Calculations on CoNi3Si8 (space group C2/m) (uniaxial strain ∥ [010]: +2%) with LDA yield a N(E) within ~0.4 eV of E_F of 0.200 states/eV per atom, a strain-induced change in total energy of 2.912 meV atom⁻¹ and a uniaxial normal stress (compression negative) of 3.902 GPa.
With PBEsol, we obtain for TaAgCo2 (space group P4/mmm) (remark: without LO-TO splitting) a highest Γ-point phonon frequency of 264 cm⁻¹.